First-principles data

When a surface Al atom (bonded to 6 O; 1.6 Å below the adsorbate-free surface's top heavy atom) beside reacted HF (split into F (on Al) and H (on O)) on hydroxyl-terminated alpha-Al2O3(1-102) with 4.1 terminal and 4.1 bridging OH groups per square nanometer (adsorbed at a surface density of 0.82 × 10¹⁴ per cm²) is calculated with r²SCAN+rVV10 (remark: other products may be lower), the d_min(Al–O) is 1.78 Å and the longest Al–O bond length is 2.03 Å.